DFT results

Na2H2OS (Pm)
functional: DFT (LDA)
average volume per atom: 13 Å³/atom

Mn3Cu3Sn2 (P4mm)
functional: LDA (VWN)
density of states within about 0.2 eV of the Fermi energy: 0.739 states/eV per atom
spin polarisation near the Fermi level: -18.79 %
maximum local spin moment: 2.588 Bohr magnetons

BrNa₂PRb₂ (P4mm)
functional: DFT (LDA)
remark: doubtful: the gap is so narrow that the bands may be crossed or inverted
theoretical band gap: 0.1 eV

GeSi₃Sn₂ (Imm2)
functional: DFT (LDA)
remark: doubtful
density of states within about 0.2 eV of the Fermi energy: 0.046 states/eV per atom